DFT results

Compound & System & Theory & Remark & Result \\
\hline
H-terminated Si(100)-(2×1) (one H per dimer atom) & surface Si atom (bonded to 3 Si, and to C of the adsorbate; level with the adsorbate-free surface's top heavy atom) beside reacted C2H4 (turned into C2H5 (with H from the slab, on Si)), coverage = 0.85/nm2 & HSE06 ΔSCF on r2SCAN+rVV10 geometries & other products may be lower & core-level Si 2p3/2 binding energy (from the vacuum level of the adsorbate-free surface, calibrated to one measured line) 104.10 eV; core-level Si 2p3/2 binding-energy shift (relative to the substrate's own line) 0.19 eV \\
ZnEt2 adsorbed on bare wurtzite ZnO(10-10) & molecular adsorbate, areal density 0.54 nm⁻² & r2SCAN+rVV10 & at best metastable, as a reacted form is lower in r2SCAN+rVV10 & deformation energy of the surface 0.58 eV; deformation energy of the adsorbate 1.29 eV; interaction energy of the deformed adsorbate and surface -3.65 eV; nonlocal dispersion term of the adsorption energy -0.47 eV \\